Computed values

With HSE06, we obtain for In$_2$Al$_2$GaP$_4$As (Imm2, #44) (remark: doubtful: it includes the strain energy of another functional's geometry) an enthalpy of mixing ΔH$_{mix}$ from the Imm2 end members In$_2$Al$_3$P$_4$As and In$_2$Ga$_3$P$_4$As of -2.716 meV per atom.